- MnGeS3 in C2221: r2SCAN D_calc 3.20 g cm⁻³, energy relative to competing phases 12 meV/atom, atomisation energy per atom 3.87 eV/atom
- aluminum niobate (AlNbO4) in I4_1md: r2SCAN D_calc 4.93 g cm⁻³, atomisation energy per atom 6.60 eV/atom